Relaxed structures from a DFT study of these cases:
- bis(cyclopentadienyl)ruthenium adsorbed on Si(100)-(2×1), with one OH and one H on each dimer, and every OH on the same side of the row
- the reaction O-H* + RuCp2 → O-Ru(C5H5)* + CpH (RuCp2 = bis(cyclopentadienyl)ruthenium) on Si(100)-(2×1), with one OH and one H on each dimer, and every OH on the same side of the row
- the reaction Si-H* + RuCp2 → Si-Ru(C5H5)* + CpH (with further changes of bonds; RuCp2 = bis(cyclopentadienyl)ruthenium) on Si(100)-(2×1), with one OH and one H on each dimer, and every OH on the same side of the row

They can include metastable forms and reference structures, such as a clean host or a free molecule. Learned potentials proposed many of the starting structures, and made any amorphous part.

A slab (C10H34O4RuSi56), relaxed in r2SCAN+rVV10 with the first 32 atoms held:
105
Lattice="10.8715 0 0 0 10.8715 0 0 0 32.5" pbc="T T F"
H 0.806 0.806 6.006
H 6.239 0.804 6
H 1.912 1.912 6.006
H 7.35 1.914 6
H 3.524 3.524 6.006
H 8.957 3.522 6
H 4.63 4.63 6.006
H 10.068 4.632 6
H 0.804 6.239 6
H 6.242 6.242 6.006
H 7.348 7.348 6.006
H 1.914 7.35 6
H 3.522 8.957 6
H 8.959 8.959 6.006
H 4.632 10.068 6
H 10.066 10.066 6.006
Si 0 0 6.928
Si 5.436 0 6.928
Si 2.718 2.718 6.928
Si 8.154 2.718 6.928
Si 0 5.436 6.928
Si 5.436 5.436 6.928
Si 2.718 8.154 6.928
Si 8.154 8.154 6.928
Si 4.077 1.359 8.287
Si 9.513 1.359 8.287
Si 1.359 4.077 8.287
Si 6.795 4.077 8.287
Si 4.077 6.795 8.287
Si 9.513 6.795 8.287
Si 1.359 9.513 8.287
Si 6.795 9.513 8.287
Si 8.129 0.023 9.642
Si 5.447 2.702 9.647
Si 10.85 2.742 9.644
Si 8.177 5.417 9.642
Si 2.695 5.456 9.647
Si 0.027 8.122 9.639
Si 5.414 8.177 9.644
Si 2.744 10.853 9.643
Si 1.369 1.367 10.92
Si 4.066 4.079 10.942
Si 6.797 6.797 10.922
Si 9.512 9.501 10.904
Si 6.786 1.362 11.073
Si 9.516 4.084 11.078
Si 1.36 6.787 11.087
Si 4.078 9.514 11.08
Si 5.45 5.433 12.244
Si 8.167 8.148 12.241
Si 0.023 10.841 12.202
Si 2.708 2.718 12.277
Si 5.436 0.002 12.479
Si 8.15 2.722 12.458
Si 0.006 5.426 12.496
Si 2.728 8.146 12.475
Si 9.587 1.263 13.641
Si 4.01 1.424 13.746
Si 6.734 4.144 13.732
Si 4.163 6.727 13.725
Si 9.446 6.86 13.735
Si 6.872 9.443 13.718
Si 1.293 9.57 13.715
Si 1.415 4.001 13.788
Si 2.206 0.489 14.937
Si 0.447 2.16 14.94
Si 4.937 3.225 14.947
Si 7.645 5.945 14.945
Si 10.368 8.664 14.934
Si 8.666 10.387 14.919
Si 3.237 4.959 14.968
Si 5.94 7.667 14.96
H 2.553 0.106 16.341
H 5.317 2.86 16.348
H 8.01 5.577 16.348
H 10.735 8.316 16.341
O 10.626 2.376 16.438
O 2.913 5.554 16.473
O 5.485 8.124 16.49
O 8.218 10.867 16.451
H 0.004 5.323 16.65
H 8.771 0.702 16.807
H 6.024 8.814 16.888
H 0.245 2.863 17.128
H 2.408 5.016 17.107
H 2.781 2.579 17.229
C 10.819 5.365 17.728
H 9.218 3.876 18.204
H 1.468 6.924 18.244
C 2.58 2.752 18.277
C 9.932 4.605 18.553
C 0.711 6.23 18.574
H 0.992 1.239 18.736
H 4.027 4.378 18.802
C 1.643 2.028 19.081
C 3.26 3.688 19.118
Ru 1.125 4.156 19.13
C 10.146 5 19.907
C 0.293 6.003 19.92
C 1.747 2.516 20.418
C 2.745 3.539 20.441
H 9.634 4.605 20.771
H 0.688 6.496 20.796
H 1.168 2.175 21.263
H 3.048 4.11 21.305

A slab (C10H34O4RuSi56), relaxed in r2SCAN+rVV10 with the first 32 atoms held:
105
Lattice="10.8715 0 0 0 10.8715 0 0 0 32.5" pbc="T T F"
H 0.806 0.806 6.006
H 6.239 0.804 6
H 1.912 1.912 6.006
H 7.35 1.914 6
H 3.524 3.524 6.006
H 8.957 3.522 6
H 4.63 4.63 6.006
H 10.068 4.632 6
H 0.804 6.239 6
H 6.242 6.242 6.006
H 7.348 7.348 6.006
H 1.914 7.35 6
H 3.522 8.957 6
H 8.959 8.959 6.006
H 4.632 10.068 6
H 10.066 10.066 6.006
Si 0 0 6.928
Si 5.436 0 6.928
Si 2.718 2.718 6.928
Si 8.154 2.718 6.928
Si 0 5.436 6.928
Si 5.436 5.436 6.928
Si 2.718 8.154 6.928
Si 8.154 8.154 6.928
Si 4.077 1.359 8.287
Si 9.513 1.359 8.287
Si 1.359 4.077 8.287
Si 6.795 4.077 8.287
Si 4.077 6.795 8.287
Si 9.513 6.795 8.287
Si 1.359 9.513 8.287
Si 6.795 9.513 8.287
Si 8.128 0.021 9.644
Si 5.45 2.69 9.644
Si 10.851 2.743 9.645
Si 8.182 5.422 9.643
Si 2.693 5.457 9.644
Si 0.014 8.125 9.643
Si 5.415 8.179 9.644
Si 2.746 10.858 9.644
Si 1.371 1.373 10.923
Si 4.063 4.065 10.923
Si 6.809 6.81 10.921
Si 9.498 9.499 10.921
Si 6.785 1.353 11.08
Si 9.52 4.087 11.079
Si 1.349 6.788 11.079
Si 4.084 9.522 11.08
Si 5.469 5.406 12.197
Si 0.03 10.839 12.197
Si 2.706 2.73 12.286
Si 8.14 8.168 12.284
Si 8.157 2.717 12.451
Si 0.003 5.434 12.504
Si 2.719 8.151 12.451
Si 5.441 10.867 12.505
Si 9.596 1.261 13.628
Si 4.175 6.712 13.628
Si 4.007 1.429 13.747
Si 6.74 4.141 13.716
Si 9.44 6.867 13.747
Si 1.296 9.567 13.716
Si 1.417 4.019 13.81
Si 6.854 9.454 13.81
Si 2.206 0.49 14.937
Si 0.449 2.163 14.936
Si 4.946 3.23 14.937
Si 3.274 4.987 14.936
Si 7.636 5.939 14.943
Si 10.369 8.671 14.943
Si 5.892 7.621 14.958
Si 8.687 10.416 14.958
H 2.551 0.109 16.342
H 5.327 2.885 16.342
H 7.985 5.554 16.344
H 10.754 8.323 16.344
O 10.627 2.375 16.437
O 3.061 5.681 16.436
O 8.357 0.111 16.482
O 5.326 7.951 16.481
H 0.052 5.384 16.56
H 8.935 0.84 16.745
H 4.597 7.373 16.745
H 0.244 2.874 17.119
H 2.563 5.192 17.118
H 2.829 2.603 17.187
C 0.001 5.436 17.638
H 9.277 3.948 18.135
H 1.489 7.031 18.134
C 2.631 2.802 18.231
C 9.992 4.682 18.473
C 0.755 6.316 18.473
H 1.03 1.318 18.729
H 4.118 4.402 18.724
C 3.326 3.745 19.049
C 1.689 2.11 19.052
Ru 1.19 4.247 19.055
C 10.205 5.094 19.821
C 0.343 6.103 19.821
C 1.801 2.626 20.377
C 2.812 3.635 20.375
H 9.691 4.711 20.689
H 0.727 6.617 20.688
H 1.224 2.308 21.23
H 3.132 4.213 21.227

A slab (C10H34O4RuSi56), relaxed in r2SCAN+rVV10 with the first 32 atoms held:
105
Lattice="10.8715 0 0 0 10.8715 0 0 0 32.5" pbc="T T F"
H 0.806 0.806 6.006
H 6.239 0.804 6
H 1.912 1.912 6.006
H 7.35 1.914 6
H 3.524 3.524 6.006
H 8.957 3.522 6
H 4.63 4.63 6.006
H 10.068 4.632 6
H 0.804 6.239 6
H 6.242 6.242 6.006
H 7.348 7.348 6.006
H 1.914 7.35 6
H 3.522 8.957 6
H 8.959 8.959 6.006
H 4.632 10.068 6
H 10.066 10.066 6.006
Si 0 0 6.928
Si 5.436 0 6.928
Si 2.718 2.718 6.928
Si 8.154 2.718 6.928
Si 0 5.436 6.928
Si 5.436 5.436 6.928
Si 2.718 8.154 6.928
Si 8.154 8.154 6.928
Si 4.077 1.359 8.287
Si 9.513 1.359 8.287
Si 1.359 4.077 8.287
Si 6.795 4.077 8.287
Si 4.077 6.795 8.287
Si 9.513 6.795 8.287
Si 1.359 9.513 8.287
Si 6.795 9.513 8.287
Si 8.132 0.023 9.642
Si 5.456 2.695 9.644
Si 10.849 2.742 9.646
Si 8.183 5.409 9.642
Si 2.695 5.457 9.642
Si 0.021 8.132 9.644
Si 5.414 8.177 9.642
Si 2.734 10.859 9.648
Si 1.355 1.371 10.937
Si 4.07 4.073 10.921
Si 6.802 6.793 10.91
Si 9.514 9.518 10.921
Si 6.799 1.36 11.078
Si 9.516 4.074 11.088
Si 1.354 6.787 11.077
Si 4.075 9.517 11.072
Si 5.456 5.418 12.22
Si 8.165 8.142 12.232
Si 2.717 2.727 12.267
Si 0.001 10.869 12.25
Si 5.44 -0.001 12.469
Si 8.162 2.707 12.486
Si 0.01 5.424 12.491
Si 2.718 8.149 12.458
Si 4.018 1.425 13.726
Si 6.728 4.137 13.724
Si 4.162 6.718 13.676
Si 9.45 6.861 13.724
Si 6.869 9.434 13.705
Si 1.296 9.57 13.717
Si 9.586 1.283 13.753
Si 1.426 4.008 13.782
Si 2.241 0.474 14.931
Si 4.929 3.223 14.943
Si 7.645 5.942 14.922
Si 5.93 7.65 14.922
Si 10.374 8.656 14.935
Si 0.53 2.167 14.99
Si 3.249 4.971 14.953
Si 8.645 10.354 14.952
H 2.609 0.102 16.331
H 5.294 2.852 16.344
H 8.012 5.575 16.323
H 10.76 8.295 16.331
O 2.996 5.614 16.47
O 5.512 8.14 16.46
O 8.197 10.803 16.489
O 0.274 2.405 16.602
H 10.79 5.317 16.613
H 7.962 2.795 16.791
H 4.798 7.635 16.866
H 7.452 10.323 16.865
H 10.429 2.96 16.95
H 2.317 5.237 17.041
C 10.721 5.406 17.69
C 7.967 2.968 17.857
H 9.242 7.067 17.944
H 6.528 4.667 18.107
C 9.904 6.343 18.393
H 1.256 3.824 18.455
H 9.368 1.393 18.595
C 7.196 3.947 18.555
C 0.576 4.638 18.662
C 8.705 2.214 18.821
Ru 9.31 4.318 18.942
C 10.121 6.156 19.791
C 7.456 3.796 19.951
C 0.203 5.107 19.957
C 8.39 2.726 20.114
H 9.644 6.711 20.583
H 7.023 4.388 20.743
H 0.573 4.727 20.897
H 8.787 2.368 21.052

A slab (C10H34O4RuSi56), relaxed in r2SCAN+rVV10 with the first 32 atoms held:
105
Lattice="10.8715 0 0 0 10.8715 0 0 0 32.5" pbc="T T F"
H 0.806 0.806 6.006
H 6.239 0.804 6
H 1.912 1.912 6.006
H 7.35 1.914 6
H 3.524 3.524 6.006
H 8.957 3.522 6
H 4.63 4.63 6.006
H 10.068 4.632 6
H 0.804 6.239 6
H 6.242 6.242 6.006
H 7.348 7.348 6.006
H 1.914 7.35 6
H 3.522 8.957 6
H 8.959 8.959 6.006
H 4.632 10.068 6
H 10.066 10.066 6.006
Si 0 0 6.928
Si 5.436 0 6.928
Si 2.718 2.718 6.928
Si 8.154 2.718 6.928
Si 0 5.436 6.928
Si 5.436 5.436 6.928
Si 2.718 8.154 6.928
Si 8.154 8.154 6.928
Si 4.077 1.359 8.287
Si 9.513 1.359 8.287
Si 1.359 4.077 8.287
Si 6.795 4.077 8.287
Si 4.077 6.795 8.287
Si 9.513 6.795 8.287
Si 1.359 9.513 8.287
Si 6.795 9.513 8.287
Si 8.129 0.024 9.642
Si 5.447 2.702 9.648
Si 10.85 2.742 9.644
Si 8.177 5.417 9.642
Si 2.695 5.457 9.647
Si 0.027 8.122 9.64
Si 5.414 8.177 9.644
Si 2.743 10.853 9.643
Si 1.368 1.368 10.92
Si 4.066 4.079 10.942
Si 6.797 6.797 10.922
Si 9.512 9.501 10.904
Si 6.786 1.363 11.073
Si 9.517 4.085 11.078
Si 1.359 6.787 11.087
Si 4.077 9.514 11.08
Si 5.449 5.433 12.244
Si 8.166 8.148 12.241
Si 0.023 10.842 12.202
Si 2.708 2.718 12.277
Si 5.436 0.002 12.479
Si 8.151 2.723 12.458
Si 0.006 5.426 12.497
Si 2.727 8.145 12.475
Si 9.588 1.264 13.642
Si 4.01 1.423 13.745
Si 6.733 4.144 13.732
Si 4.162 6.727 13.726
Si 9.446 6.861 13.735
Si 6.871 9.443 13.717
Si 1.293 9.57 13.715
Si 1.415 4.001 13.789
Si 2.207 0.489 14.936
Si 0.449 2.159 14.942
Si 4.937 3.224 14.946
Si 7.644 5.946 14.944
Si 10.367 8.665 14.933
Si 8.665 10.388 14.919
Si 3.237 4.958 14.969
Si 5.938 7.668 14.959
H 2.556 0.104 16.34
H 5.318 2.858 16.347
H 8.008 5.579 16.347
H 10.734 8.318 16.341
O 10.629 2.373 16.441
O 2.915 5.551 16.475
O 5.483 8.124 16.489
O 8.218 10.867 16.451
H 10.868 5.325 16.63
H 8.771 0.701 16.808
H 6.023 8.812 16.89
H 0.245 2.861 17.132
H 2.407 5.015 17.11
H 2.789 2.567 17.255
C 10.809 5.372 17.708
H 9.201 3.891 18.183
H 1.448 6.938 18.22
C 2.577 2.752 18.298
C 9.917 4.618 18.532
C 0.694 6.241 18.551
H 0.993 1.239 18.761
H 4.024 4.378 18.819
C 1.636 2.036 19.101
C 3.25 3.695 19.134
Ru 1.11 4.168 19.126
C 10.124 5.022 19.884
C 0.27 6.024 19.895
C 1.729 2.536 20.434
C 2.725 3.559 20.454
H 9.6 4.64 20.745
H 0.652 6.529 20.768
H 1.149 2.198 21.278
H 3.028 4.132 21.316

A slab (C10H34O4RuSi56), relaxed in r2SCAN+rVV10 with the first 32 atoms held:
105
Lattice="10.8715 0 0 0 10.8715 0 0 0 32.5" pbc="T T F"
H 0.806 0.806 6.006
H 6.239 0.804 6
H 1.912 1.912 6.006
H 7.35 1.914 6
H 3.524 3.524 6.006
H 8.957 3.522 6
H 4.63 4.63 6.006
H 10.068 4.632 6
H 0.804 6.239 6
H 6.242 6.242 6.006
H 7.348 7.348 6.006
H 1.914 7.35 6
H 3.522 8.957 6
H 8.959 8.959 6.006
H 4.632 10.068 6
H 10.066 10.066 6.006
Si 0 0 6.928
Si 5.436 0 6.928
Si 2.718 2.718 6.928
Si 8.154 2.718 6.928
Si 0 5.436 6.928
Si 5.436 5.436 6.928
Si 2.718 8.154 6.928
Si 8.154 8.154 6.928
Si 4.077 1.359 8.287
Si 9.513 1.359 8.287
Si 1.359 4.077 8.287
Si 6.795 4.077 8.287
Si 4.077 6.795 8.287
Si 9.513 6.795 8.287
Si 1.359 9.513 8.287
Si 6.795 9.513 8.287
Si 8.129 0.022 9.644
Si 5.448 2.693 9.644
Si 10.851 2.742 9.645
Si 8.184 5.419 9.642
Si 2.693 5.456 9.645
Si 0.018 8.123 9.642
Si 5.415 8.179 9.644
Si 2.744 10.859 9.644
Si 1.37 1.373 10.927
Si 4.06 4.065 10.928
Si 6.808 6.804 10.917
Si 9.502 9.499 10.915
Si 6.786 1.356 11.078
Si 9.521 4.085 11.082
Si 1.351 6.786 11.082
Si 4.082 9.523 11.077
Si 5.469 5.405 12.201
Si 0.029 10.836 12.199
Si 2.701 2.731 12.293
Si 8.148 8.16 12.27
Si 5.437 0.002 12.497
Si 8.157 2.716 12.454
Si 0.007 5.429 12.508
Si 2.719 8.155 12.451
Si 9.597 1.259 13.631
Si 4.164 6.705 13.631
Si 6.736 4.135 13.721
Si 9.445 6.866 13.743
Si 1.297 9.569 13.719
Si 4.006 1.43 13.751
Si 1.413 4.014 13.825
Si 6.858 9.453 13.779
Si 2.207 0.49 14.945
Si 4.94 3.231 14.947
Si 7.643 5.936 14.937
Si 5.901 7.614 14.921
Si 10.373 8.664 14.944
Si 8.684 10.403 14.945
Si 0.442 2.155 14.955
Si 3.262 4.982 14.95
H 2.561 0.1 16.345
H 7.978 5.576 16.347
H 10.751 8.309 16.346
O 10.59 2.336 16.438
H 5.321 2.881 16.35
O 5.251 7.879 16.443
O 8.304 0.061 16.473
O 2.944 5.57 16.473
H 10.859 5.24 16.696
H 3.526 6.298 16.727
H 8.878 0.778 16.777
H 5.788 8.382 17.062
H 0.172 2.817 17.161
H 2.661 2.642 17.292
C 10.714 5.278 17.766
H 9.069 3.798 18.118
C 2.442 2.735 18.346
H 1.332 6.814 18.4
C 9.768 4.514 18.521
H 0.91 1.137 18.703
C 0.549 6.123 18.67
H 3.803 4.39 18.971
C 1.518 1.938 19.094
C 3.064 3.653 19.242
Ru 0.922 4.046 19.216
C 9.894 4.888 19.892
C 0.044 5.883 19.984
C 1.571 2.368 20.454
C 2.527 3.425 20.545
H 9.316 4.493 20.713
H 0.377 6.366 20.889
H 0.994 1.96 21.27
H 2.793 3.962 21.443

A slab (C10H34O4RuSi56), relaxed in r2SCAN+rVV10 with the first 32 atoms held:
105
Lattice="10.8715 0 0 0 10.8715 0 0 0 32.5" pbc="T T F"
H 0.806 0.806 6.006
H 6.239 0.804 6
H 1.912 1.912 6.006
H 7.35 1.914 6
H 3.524 3.524 6.006
H 8.957 3.522 6
H 4.63 4.63 6.006
H 10.068 4.632 6
H 0.804 6.239 6
H 6.242 6.242 6.006
H 7.348 7.348 6.006
H 1.914 7.35 6
H 3.522 8.957 6
H 8.959 8.959 6.006
H 4.632 10.068 6
H 10.066 10.066 6.006
Si 0 0 6.928
Si 5.436 0 6.928
Si 2.718 2.718 6.928
Si 8.154 2.718 6.928
Si 0 5.436 6.928
Si 5.436 5.436 6.928
Si 2.718 8.154 6.928
Si 8.154 8.154 6.928
Si 4.077 1.359 8.287
Si 9.513 1.359 8.287
Si 1.359 4.077 8.287
Si 6.795 4.077 8.287
Si 4.077 6.795 8.287
Si 9.513 6.795 8.287
Si 1.359 9.513 8.287
Si 6.795 9.513 8.287
Si 8.129 0.022 9.644
Si 5.448 2.693 9.644
Si 10.851 2.743 9.646
Si 8.184 5.419 9.642
Si 2.693 5.457 9.645
Si 0.017 8.124 9.642
Si 5.415 8.179 9.644
Si 2.744 10.859 9.644
Si 1.37 1.373 10.927
Si 4.06 4.065 10.928
Si 6.808 6.804 10.918
Si 9.502 9.499 10.916
Si 6.786 1.357 11.078
Si 9.521 4.086 11.082
Si 1.351 6.787 11.082
Si 4.082 9.523 11.077
Si 5.469 5.406 12.201
Si 0.028 10.837 12.201
Si 2.701 2.731 12.293
Si 8.148 8.16 12.27
Si 5.437 0.002 12.496
Si 8.157 2.717 12.455
Si 0.007 5.429 12.508
Si 2.718 8.155 12.452
Si 9.597 1.261 13.634
Si 4.163 6.706 13.631
Si 6.735 4.135 13.721
Si 9.444 6.867 13.743
Si 1.297 9.57 13.72
Si 4.006 1.43 13.751
Si 1.413 4.014 13.825
Si 6.858 9.454 13.778
Si 2.208 0.491 14.946
Si 4.94 3.231 14.947
Si 7.641 5.937 14.936
Si 5.899 7.615 14.92
Si 10.372 8.665 14.944
Si 8.683 10.403 14.945
Si 0.443 2.156 14.957
Si 3.262 4.981 14.95
H 2.561 0.102 16.346
H 7.973 5.578 16.347
H 10.749 8.311 16.347
O 10.594 2.338 16.442
H 5.319 2.881 16.351
O 5.251 7.88 16.442
O 8.3 0.059 16.473
O 2.945 5.566 16.474
H 10.862 5.233 16.66
H 3.528 6.293 16.73
H 8.873 0.775 16.781
H 5.789 8.38 17.062
H 0.172 2.83 17.16
H 2.636 2.629 17.341
C 10.705 5.293 17.727
H 9.049 3.827 18.089
H 1.317 6.84 18.346
C 2.406 2.75 18.39
C 9.745 4.549 18.486
C 0.531 6.155 18.621
H 0.859 1.171 18.768
H 3.776 4.407 18.991
C 1.47 1.977 19.147
Ru 0.888 4.09 19.215
C 3.027 3.684 19.271
C 9.855 4.953 19.849
C 0.007 5.946 19.933
C 1.513 2.436 20.498
C 2.476 3.488 20.574
H 9.263 4.581 20.671
H 0.328 6.451 20.831
H 0.928 2.05 21.318
H 2.74 4.041 21.462

A slab (C5H28O4RuSi56), relaxed in r2SCAN+rVV10 with the first 32 atoms held:
94
Lattice="10.8715 0 0 0 10.8715 0 0 0 32.5" pbc="T T F"
H 0.806 0.806 6.005
H 6.239 0.804 6
H 1.912 1.912 6.005
H 7.35 1.914 6
H 3.524 3.524 6.005
H 8.957 3.522 6
H 4.63 4.63 6.005
H 10.068 4.632 6
H 0.804 6.239 6
H 6.242 6.242 6.005
H 7.348 7.348 6.005
H 1.914 7.35 6
H 3.522 8.957 6
H 8.959 8.959 6.005
H 4.632 10.068 6
H 10.066 10.066 6.005
Si 0 0 6.928
Si 5.436 0 6.928
Si 2.718 2.718 6.928
Si 8.154 2.718 6.928
Si 0 5.436 6.928
Si 5.436 5.436 6.928
Si 2.718 8.154 6.928
Si 8.154 8.154 6.928
Si 4.077 1.359 8.287
Si 9.513 1.359 8.287
Si 1.359 4.077 8.287
Si 6.795 4.077 8.287
Si 4.077 6.795 8.287
Si 9.513 6.795 8.287
Si 1.359 9.513 8.287
Si 6.795 9.513 8.287
Si 8.136 0.017 9.648
Si 5.461 2.692 9.644
Si 10.849 2.74 9.638
Si 8.173 5.418 9.641
Si 2.696 5.458 9.642
Si 5.411 8.178 9.64
Si 2.739 10.851 9.641
Si 0.018 8.135 9.651
Si 1.356 1.359 10.917
Si 4.078 4.075 10.918
Si 6.791 6.801 10.92
Si 9.51 9.514 10.944
Si 6.797 1.351 11.082
Si 9.511 4.077 11.067
Si 1.363 6.795 11.079
Si 4.076 9.514 11.075
Si 2.73 2.703 12.233
Si 5.446 5.424 12.235
Si 8.155 8.138 12.26
Si 0.02 10.866 12.256
Si 8.159 2.718 12.468
Si 0.003 5.425 12.463
Si 2.724 8.157 12.477
Si 5.436 10.861 12.48
Si 9.594 1.311 13.729
Si 4.007 1.416 13.726
Si 1.432 3.993 13.706
Si 6.731 4.137 13.722
Si 4.151 6.715 13.715
Si 9.466 6.85 13.721
Si 1.289 9.562 13.742
Si 6.846 9.432 13.752
Si 8.781 10.26 14.804
Si 2.22 0.488 14.946
Si 4.932 3.217 14.927
Si 3.212 4.924 14.929
Si 7.68 5.916 14.931
Si 0.517 2.213 14.957
Si 5.946 7.602 14.953
Si 10.432 8.567 14.997
H 5.3 2.854 16.334
H 8.031 5.546 16.339
H 2.596 0.138 16.353
O 0.035 2.656 16.493
O 2.683 5.317 16.469
O 5.408 7.916 16.51
O 8.687 10.405 16.539
H 0.621 3.284 16.927
H 8.268 0.283 16.975
H 3.269 5.906 16.956
H 6.079 8.265 17.104
Ru 10.024 8.914 17.348
H 0.312 6.312 17.47
H 1.899 8.457 17.9
C 0.076 7.165 18.087
C 0.915 8.297 18.313
H 8.862 6.742 18.778
C 9.716 7.403 18.787
C 0.21 9.199 19.195
C 9.83 8.626 19.534
H 0.58 10.158 19.525
H 9.082 9.052 20.185

A slab (C5H28O4RuSi56), relaxed in r2SCAN+rVV10 with the first 32 atoms held:
94
Lattice="10.8715 0 0 0 10.8715 0 0 0 32.5" pbc="T T F"
H 0.806 0.806 6.005
H 6.239 0.804 6
H 1.912 1.912 6.005
H 7.35 1.914 6
H 3.524 3.524 6.005
H 8.957 3.522 6
H 4.63 4.63 6.005
H 10.068 4.632 6
H 0.804 6.239 6
H 6.242 6.242 6.005
H 7.348 7.348 6.005
H 1.914 7.35 6
H 3.522 8.957 6
H 8.959 8.959 6.005
H 4.632 10.068 6
H 10.066 10.066 6.005
Si 0 0 6.928
Si 5.436 0 6.928
Si 2.718 2.718 6.928
Si 8.154 2.718 6.928
Si 0 5.436 6.928
Si 5.436 5.436 6.928
Si 2.718 8.154 6.928
Si 8.154 8.154 6.928
Si 4.077 1.359 8.287
Si 9.513 1.359 8.287
Si 1.359 4.077 8.287
Si 6.795 4.077 8.287
Si 4.077 6.795 8.287
Si 9.513 6.795 8.287
Si 1.359 9.513 8.287
Si 6.795 9.513 8.287
Si 8.137 0.018 9.649
Si 5.462 2.692 9.643
Si 10.848 2.742 9.641
Si 8.175 5.416 9.642
Si 2.694 5.46 9.641
Si 5.413 8.177 9.639
Si 2.737 10.853 9.641
Si 0.017 8.136 9.651
Si 1.354 1.361 10.92
Si 4.077 4.076 10.913
Si 6.795 6.8 10.919
Si 9.511 9.514 10.947
Si 6.801 1.354 11.082
Si 9.511 4.077 11.075
Si 1.358 6.793 11.079
Si 4.078 9.516 11.07
Si 2.728 2.711 12.232
Si 5.45 5.42 12.228
Si 8.155 8.138 12.262
Si 0.022 10.863 12.26
Si 8.162 2.715 12.478
Si 10.87 5.429 12.476
Si 2.725 8.156 12.465
Si 5.439 10.864 12.474
Si 9.595 1.301 13.741
Si 4.011 1.423 13.714
Si 1.43 3.994 13.716
Si 6.729 4.138 13.725
Si 4.147 6.71 13.695
Si 9.458 6.857 13.738
Si 6.845 9.434 13.748
Si 1.295 9.551 13.738
Si 8.781 10.249 14.817
Si 2.231 0.486 14.928
Si 4.929 3.219 14.928
Si 3.213 4.932 14.932
Si 7.663 5.925 14.938
Si 5.924 7.61 14.941
Si 0.526 2.203 14.962
Si 10.446 8.569 15.014
H 2.643 0.163 16.33
H 5.294 2.85 16.333
H 8.009 5.561 16.349
O 0.071 2.626 16.513
O 2.705 5.353 16.47
O 5.342 7.931 16.48
O 8.627 10.4 16.551
H 8.391 0.376 16.943
H 0.577 3.351 16.891
H 3.29 5.969 16.926
H 5.963 8.362 17.076
H 2.16 8.827 17.223
Ru 10.212 9.144 17.345
C 1.338 8.855 17.923
H 0.688 6.716 18.057
H 1.169 0.174 18.398
C 0.563 7.743 18.365
C 0.813 10.04 18.562
C 10.443 8.251 19.275
C 10.636 9.652 19.454
H 9.672 7.657 19.745
H 10.063 10.303 20.095

A slab (C5H28O4RuSi56), relaxed in r2SCAN+rVV10 with the first 32 atoms held:
94
Lattice="10.8715 0 0 0 10.8715 0 0 0 32.5" pbc="T T F"
H 0.806 0.806 6.005
H 6.239 0.804 6
H 1.912 1.912 6.005
H 7.35 1.914 6
H 3.524 3.524 6.005
H 8.957 3.522 6
H 4.63 4.63 6.005
H 10.068 4.632 6
H 0.804 6.239 6
H 6.242 6.242 6.005
H 7.348 7.348 6.005
H 1.914 7.35 6
H 3.522 8.957 6
H 8.959 8.959 6.005
H 4.632 10.068 6
H 10.066 10.066 6.005
Si 0 0 6.928
Si 5.436 0 6.928
Si 2.718 2.718 6.928
Si 8.154 2.718 6.928
Si 0 5.436 6.928
Si 5.436 5.436 6.928
Si 2.718 8.154 6.928
Si 8.154 8.154 6.928
Si 4.077 1.359 8.287
Si 9.513 1.359 8.287
Si 1.359 4.077 8.287
Si 6.795 4.077 8.287
Si 4.077 6.795 8.287
Si 9.513 6.795 8.287
Si 1.359 9.513 8.287
Si 6.795 9.513 8.287
Si 8.132 0.023 9.645
Si 5.462 2.695 9.642
Si 10.849 2.739 9.644
Si 8.175 5.411 9.641
Si 2.695 5.459 9.643
Si 0.02 8.138 9.645
Si 5.412 8.176 9.643
Si 2.736 10.849 9.643
Si 1.351 1.353 10.925
Si 4.08 4.077 10.916
Si 6.792 6.791 10.917
Si 9.513 9.52 10.931
Si 6.799 1.361 11.082
Si 9.51 4.073 11.079
Si 1.36 6.8 11.077
Si 4.075 9.514 11.077
Si 2.737 2.699 12.226
Si 5.441 5.427 12.241
Si 8.162 8.137 12.233
Si 10.868 0.005 12.267
Si 8.163 2.711 12.489
Si 0.003 5.433 12.466
Si 2.72 8.155 12.479
Si 5.44 10.867 12.471
Si 4.014 1.42 13.728
Si 1.437 3.992 13.686
Si 6.728 4.141 13.727
Si 4.146 6.72 13.724
Si 9.451 6.856 13.725
Si 6.866 9.428 13.703
Si 1.296 9.582 13.737
Si 9.581 1.295 13.773
Si 2.218 0.507 14.947
Si 4.932 3.22 14.936
Si 3.205 4.919 14.926
Si 7.651 5.939 14.931
Si 5.932 7.649 14.946
Si 10.371 8.65 14.938
Si 0.519 2.237 14.962
Si 8.643 10.343 14.953
H 2.596 0.141 16.347
H 5.291 2.86 16.343
H 8.022 5.558 16.331
H 10.724 8.281 16.345
O 0.107 2.73 16.495
O 2.645 5.285 16.458
O 5.416 8.037 16.482
O 8.147 10.661 16.493
H 0.659 3.435 16.849
H 3.184 5.908 16.955
H 6.018 8.629 16.97
H 7.666 7.074 18.115
Ru 7.871 9.909 18.199
C 7.768 7.902 18.802
H 9.99 8.193 18.939
C 8.998 8.49 19.244
H 5.64 8.436 19.275
C 6.693 8.618 19.428
C 8.671 9.56 20.141
C 7.255 9.631 20.255
H 9.376 10.235 20.601
H 6.702 10.37 20.813
